DFT results

crystal & case & theory & local moment on the solute [μB] & change in the total moment from the defect [μB] \\
\hline
ferrite (Fe) & substitutional Re atom (Re$_{\mathrm{Fe}}$) & RPBE & -0.5 & -2.0 \\